Simulation summary

Q: What does r²SCAN give for Cs2Cu2Cd2Se3S (Cm) (remark: doubtful: the cell and its end members may not have kept one structure)?
A: The energy of mixing from CsCuCdSe2 and CsCuCdS2 in the Cmme structure is 1.448 meV/atom.